Simulation summary

SnGeO3 [R-3] by r2SCAN+rVV10 -> electron effective mass 0.88 electron masses
AlPSiS [P3m1] by LDA (VWN) -> electron effective mass 0.56 electron masses